DFT results

Task: estimate the HSE06-D3//r2SCAN+rVV10 result for CF adsorbed on OH-terminated amorphous Al2O3 (7.2 OH nm⁻²) (coverage 0.90 per nm², reacted: split into C (on O) and F (on Al), 1 C-F bond opened) (remark: not checked against measurements; one small patch, and a learned potential made the glass; the surface is metastable, as it has a lower form; other products may be lower).
Answer: reactive adsorption energy from the gas (negative if exothermic) -2.41 eV

Q: What does ωB97M-V//r2SCAN+rVV10 give for the reaction [C2H3O2]* + HfCp2Cl2 → Cl* + [C2H3O2]Hf(C5H5)2Cl (HfCp2Cl2 = dichlorobis(cyclopentadienyl)hafnium) at a full inhibitor layer of acetic acid (bound by AcOH + OH* → C2H3O2* + H2O; 3.4 per nm²) on a-SiO2 with a surface OH coverage of 4.1 per nm² (1.45 nm² of surface per supercell) (remark: not checked against measurements; a spectator ligand has slipped on or left its metal; from a constrained structure, not a true saddle; one patch of a glass that a learned potential made; the slab has a lower form)?
A: The transition-state energy (relative to the separated reactants) is 1.32 eV and the activation barrier (from the adsorbed state) is 2.37 eV.

Q: What does PBEsol + a wind-force scattering model give for the vacancy-mediated jump of one Pt solute atom into an adjacent vacant Ru site in Ru (elemental ruthenium) (P63/mmc, #194) (2.64 Å hop along (0.33, 0.67, 0.5) in fractional coordinates) (remark: the same calculation in r2SCAN missed its lab check; its sign is often wrong in transition metals)?
A: The electron-wind coefficient K, the wind's effective charge times the resistivity (negative if pushed along the electron flow) (current along the jump) is 26 μΩ cm.

Task: estimate the r2SCAN result for Co on Hf's site in monoclinic HfO2 (P21/c) (in its lowest form at each charge) (remark: the supercell may bias an open shell's anisotropy; not checked against measurements).
Answer: lowest principal value of the elastic dipole (positive if it expands the crystal) (charge -2, Fermi level at the valence band top) -2.2 eV, middle principal value of the elastic dipole (positive if it expands the crystal) (charge -2, Fermi level at the valence band top) 0.2 eV and highest principal value of the elastic dipole (positive if it expands the crystal) (charge -2, Fermi level at the valence band top) 7.9 eV

Task: estimate the LAK on r2SCAN geometries result for an O vacancy holding one H (charge 0; as H on metal; the missing O was bonded to 2 Ga and 1 Zn; nearest metals Ga at 1.9 Å, Zn at 2.5 Å, Ga at 2.9 Å, Ga at 3.0 Å and In at 3.6 Å) in InGaZnO4 in the amorphous state (remark: not checked against measurements; a learned potential made the glass; this form is never the stable one in HSE06).
Answer: standard deviation of the whole ESR pattern from In, Ga and H hyperfine splittings 90.5 mT, standard deviation of the whole ESR pattern from In, Ga and H hyperfine splittings (without the nucleus that adds most) 4.1 mT and participation ratio of the spin (as a share of a cell of about 170 atoms) 0.035

Q: What does r2SCAN+rVV10 give for one Bi atom on free-standing monolayer 1H-MoS2 with Nb in place of one Mo (where it lands, in a periodic sheet of 81 atoms)?
A: The highest filled level relative to the vacuum (on the atom's side) is -5.59 eV and the lowest empty level relative to the vacuum (on the atom's side) is -4.34 eV.

Q: What does LAK ΔSCF on r2SCAN geometries give for an O atom (bonded to 1 H at 0.99 Å, 1 Si at 1.67 Å and 1 Ti at 2.19 Å; bonded to the added H; 2.1 Å into the amorphous SiO2 from the electrode's outer plane) at interstitial H (2.3 Å into the amorphous SiO2 from the electrode's outer plane) in a stack of a-HfO2 and a-SiO2 between two TiN(001) electrodes (+1.7 O/nm²) (remark: atoms' shifts narrowly missed their lab check; one small model of the interface)?
A: The core-level O 1s binding-energy shift (relative to the same atom without the defect) is 2.74 eV.

Q: What does r2SCAN-D4//ωB97X-D3(BJ) give for the reaction SBr(g) → S(g) + Br(g) (remark: not checked against measurements)?
A: The bond dissociation energy at 0 K is 2.69 eV.

Q: What does r2SCAN give for a Ga atom (neighbours O at 1.81, 1.81, 1.87 and 1.88 Å; nearest metal In at 2.98 Å) in amorphous In-Ga oxide (In:Ga = 3:1) (defect-free, quenched sample 2) (remark: not checked against measurements; a learned potential made the glass)?
A: The initial-state Ga 1s binding-energy shift (relative to its element's mean in the defect-free film) is -0.37 eV.

Q: What does r2SCAN give for Mn at the Σ9 (111)/(-1-15)[1-10] asymmetric tilt grain boundary in fcc Cu (one solute atom per 1.00 nm²) (remark: only its sign was checked against measurements)?
A: The Rice-Wang change in the work of separation per solute atom (negative if embrittling) (solute left where the cleavage finds it) is 0.14 eV and the change in the work of separation per area (solute left where the cleavage finds it) is 0.02 J/m².

Task: estimate the r2SCAN ΔSCF on r2SCAN+rVV10 geometries result for a surface Si atom (bonded to 3 Si, and to F of the adsorbate; 0.3 Å below the adsorbate-free surface's top heavy atom) beside reacted SiMe3F (split into C3H9Si (on Si) and F (on Si)) on clean Si(100)-p(2×2) with buckled dimers (θ = 0.85 nm⁻²) (remark: its lab check passed, but had no case like this; other products may be lower).
Answer: core-level Si 2p3/2 binding energy (from the vacuum level of the adsorbate-free surface, calibrated to one measured line) 105.27 eV, core-level Si 2p3/2 binding-energy shift (relative to the substrate's own line) 1.03 eV, initial-state part of the Si 2p3/2 shift (relative to the substrate's own line) 0.65 eV and final-state (screening) part of the Si 2p3/2 shift (relative to the substrate's own line) 0.38 eV

Q: What does r2SCAN+rVV10 give for MoF6 adsorbed on a full inhibitor layer of aniline (bound by aniline → C6H6N* + ½ H2; 4.5 per nm²), less one molecule per cell, on bare TiN(100) (1.78 nm² cell) (remark: it binds more strongly between the inhibitors; the adsorbed precursor is ionized, so this holds only at about one per cell)?
A: The shortest distance from the molecule's F to an inhibitor's H is 2.25 Å, the height of the precursor's Mo above the undisturbed layer's top heavy atom is 0.3 Å and the net Bader charge of the adsorbed molecule is -0.86 e.

Task: estimate the ωB97M-V//ωB97X-D3(BJ) result for gaseous Al(nBu)Cl2 (name: butyldichloroaluminium) (remark: not checked against measurements).
Answer: adiabatic electron affinity 0.67 eV and anion vertical detachment energy 1.79 eV

Task: estimate the r2SCAN+rVV10 result for Sc-alloyed GaN in the layered hexagonal phase (layers held flat, 33.3% Sc on cation sites, ordered in full columns along c) (Ga32Sc16N48 periodic cell, no epitaxial constraint, relaxed lattice).
Answer: volume per cation site 23.41 Å³ and c/a ratio 1.314

Task: estimate the scalar-relativistic r2SCAN result for a pair of neutral Ti and As atoms in vacuum (lowest electronic state found, classical scattering, repulsive part of the potential, Ti projectile on a stationary As target, lab-frame energy) (remark: not checked against measurements).
Answer: nuclear stopping cross section (at 164 eV) 296 eV Å², nuclear stopping cross section (at 492 eV) 537 eV Å², nuclear stopping cross section (at 1639 eV) 893 eV Å² and nuclear stopping cross section (at 4917 eV) 1350 eV Å²

Task: estimate the HSE06 on r2SCAN geometries result for an O atom (neighbours Ga at 1.80 Å (which has 3 O), Zn at 1.98 Å (5 O), Zn at 1.98 Å (5 O); 2.04 Å from the defect) at an O vacancy holding one H (charge 0; as H on metal; the missing O was bonded to 2 Ga and 1 Zn; nearest metals Ga at 1.6 Å, Ga at 1.8 Å, Zn at 2.1 Å, Ga at 3.2 Å and Ga at 3.3 Å) in a-GaZnO (Ga:Zn = 2:1) (remark: not checked against measurements; a learned potential made the glass; this form is never the stable one in HSE06).
Answer: isotropic ¹⁷O hyperfine coupling -24.0 MHz, principal ¹⁷O hyperfine value (smallest in size) -10.5 MHz, principal ¹⁷O hyperfine value (middle in size) -10.8 MHz and principal ¹⁷O hyperfine value (largest in size) -50.9 MHz

Q: What does PBEsol + a wind-force scattering model give for the jump of one matrix scandium atom into an adjacent vacant scandium site in ScSi (scandium monosilicide) (Cmcm, #63) (3.31 Å hop along (0, 0.28, -0.5) in fractional coordinates) (remark: the same calculation in r2SCAN missed its lab check; its sign is often wrong in transition metals)?
A: The electron-wind coefficient K, the wind's effective charge times the resistivity (negative if pushed along the electron flow) (current along the jump) is -136 μΩ cm.

Task: estimate the ωB97M-V//ωB97X-D3(BJ) result for gaseous ReO(OH) (name: hydroxooxorhenium).
Answer: Re 6s share of the orbital emptied by vertical ionization 53 %, Re 5d share of the orbital emptied by vertical ionization 41 %, O 2p share of the orbital emptied by vertical ionization 5 % and root-mean-square radius of the orbital emptied by vertical ionization 1.5 Å

Task: estimate the ωB97M-V//ωB97X-D3(BJ) result for S⁻ formation from gas-phase ZrS2⁻ by neutral loss of ZrS (remark: not checked against measurements; a ground state's spin is unsure; spin-contaminated).
Answer: dissociation energy at 0 K 5.05 eV

Task: estimate the r2SCAN result for near-interface oxygen vacancy in a-HfO2/a-Al2O3 (5.5 Å into the amorphous HfO2 from interface 1, total charge +1, reaction: H in the O vacancy → the vacancy + H on a nearby anion) (remark: one path at one site in one model; only H's modes are counted; not checked against measurements).
Answer: zero-point correction to the forward barrier (with hydrogen) -0.016 eV, zero-point correction to the forward barrier (with deuterium) -0.011 eV, zero-point correction to the reverse barrier (with hydrogen) -0.147 eV, zero-point correction to the reverse barrier (with deuterium) -0.104 eV, zero-point correction to the reaction energy (with hydrogen) 0.131 eV and zero-point correction to the reaction energy (with deuterium) 0.093 eV

Q: What does rev-vdW-DF2 give for subsurface interstitial O under the Si-terminated CoSi2(111) surface (the most weakly bound atom of an adsorbed layer of 4.0 O atoms/nm² (2 per cell), with the others left on the surface, most stable site up to 2.58 Å deep)?
A: The vibrational frequency of O in the fixed host (lowest of three modes) is 207 cm⁻¹, the vibrational frequency of O in the fixed host (middle of three modes) is 573 cm⁻¹ and the vibrational frequency of O in the fixed host (highest of three modes) is 665 cm⁻¹.

Q: What does HSE06 on r2SCAN+rVV10 geometries give for tetragonal (P42/nmc) HfO2 with Mg on 3.12% of the cation sites and compensating vacancies on 1.56% of the O sites (clamped to the polar phase's (001) plane at 0% biaxial strain, in its own lowest orientation, one quasi-random Hf31MgO63 cell) (remark: the same calculation in r2SCAN+rVV10 missed its lab check; the tetragonal cell is distorted, and is tetragonal only on average)?
A: The energy relative to the polar Pca21 film is 56.3 meV per formula unit.

Q: What does PBEsol give for the band of the antisymmetric deformation of CH3 bonded to N (mixed with the antisymmetric deformation of CH3 bonded to C; scissor of CH2 bonded to C and N; 6 modes per cell) at the reacting site after the step N-H* + Hf(NEtMe)4 → N-Hf(NEtMe)3* + HNEtMe on NH2/NH-terminated β-Si3N4(0001) (6.0 NH2 nm⁻², 6.0 NH nm⁻²) (computational cell 1.5 nm² in area) (remark: not checked against measurements; the product may have lower forms; rough, from few k-points)?
A: The infrared intensity (per cell, summed over both in-plane directions) is 43 km/mol.

Q: What does r2SCAN with HSE06 band edges + a polaron self-interaction correction give for an interstitial Al atom (Al_i) in tetragonal zirconium(IV) oxide (remark: a lower state may be missing; a charge may not be stable)?
A: The zero phonon line (hole capture at charge +2) is 4.86 eV, the relaxation energy (hole capture at charge +2) is 1.02 eV, the mean phonon energy (hole capture at charge +2) is 71 meV, the lower bound on the Huang Rhys factor (hole capture at charge +2) is 14.3, the classical barrier to nonradiative capture (hole capture at charge +2) is 3.62 eV and the emission width at 300 K (hole capture at charge +2) is 0.68 eV.

Q: What does r2SCAN give for brittle cleavage parallel to the (0001) crystallographic plane of Ti (titanium) (P63/mmc, #194) (bulk interplanar distance at the cut d = 2.32 Å) (remark: not checked against measurements; in r2SCAN the structure is unstable, or nearly so, even before it's strained; r2SCAN probably overstates the clean faces' magnetism)?
A: The relaxed work of separation (both faces together, in the 1×1 cell) is 3.96 J/m², the rigid work of separation (both faces together, unrelaxed) is 4.10 J/m², the peak traction (in rigid separation) is 23.6 GPa, the opening at the peak traction is 0.95 Å and the rigid work of separation per broken bond is 0.64 eV.

Task: estimate the ωB97M-V/SMD//B3LYP-D4 with no outer waters result for [In(C4H5O4)(OH)(H2O)4]⁺(aq) (octahedral, singlet, ligand bound by 1 carboxyl O, protonated at carboxyl O; ligand, in any protonation state: succinate).
Answer: Wiberg bond order from In to the ligand's carboxyl O 0.37, Wiberg bond order from In to hydroxide 0.49, lowest Wiberg bond order from In to water 0.29 and highest Wiberg bond order from In to water 0.32

Task: estimate the harmonic transition-state theory on RPBE//rev-vdW-DF2 result for the elementary step CH3CHCH2* → CH2CHCH2* + H* on CH3C-covered Rh(111) with 4.0 preadsorbed CH3C per nm² (slab area 1.01 × 10⁻¹⁴ cm² per cell) (remark: the reactant is unbound in this method, so this means little).
Answer: log10 of the forward rate constant in s⁻¹ (200 °C) 8.8, log10 of the forward rate constant in s⁻¹ (300 °C) 9.4 and log10 of the forward rate constant in s⁻¹ (400 °C) 9.9

Task: estimate the scalar-relativistic r2SCAN result for a pair of neutral Cu and Rb atoms in vacuum (best candidate found for the electronic ground state).
Answer: highest occupied orbital energy (1.2 Å apart) -3.39 eV, highest occupied orbital energy (1.3 Å apart) -3.36 eV, highest occupied orbital energy (1.4 Å apart) -3.34 eV, highest occupied orbital energy (1.5 Å apart) -3.33 eV, highest occupied orbital energy (1.6 Å apart) -3.35 eV and highest occupied orbital energy (1.8 Å apart) -3.42 eV

Task: estimate the HSE06 result for the Σ15 (5-12)[11-2] symmetric tilt grain boundary in diamond-cubic C (remark: not checked against measurements; a lower structure may exist).
Answer: grain boundary energy 4.605 J/m²

Q: What does PBEsol give for ilmenite-type CaZrO3 (stress-free) (remark: not checked against measurements; the ilmenite-type cell's phonons weren't tested)?
A: The energy relative to the perovskite phase is 65.4 meV per formula unit.

Task: estimate the optB88-vdW//rev-vdW-DF2 result for the dissociation of adsorbed MoO2F into adsorbed MoOF and O on Mo(111) (remark: the same calculation in rev-vdW-DF2 missed its lab check).
Answer: activation barrier from the adsorbed reactant 0.95 eV

Q: What does ωB97M-V/C-PCM//B3LYP-D4 give for Mo–O bond cleavage in MoO2(OH)-OMoO2OH (a cluster model of MoO3) by HCl in aqueous solution (3 extra explicit H2O, [preassociated etchant] = 1 M, via initial coordination of the entering group to the metal) (remark: this method missed its lab check; the change with temperature is unreliable; the metal has fewer neighbors than in many solids, so may react far more easily than its film; the metal may hold too few waters; ωB97M-V's barriers on metals are below measured ones; forms with a further bridge, which can be much lower, were left out)?
A: The log10 of the Eyring rate per bond in s⁻¹ (80 °C, 1 mol/L of preassociated etchant) is -2.7.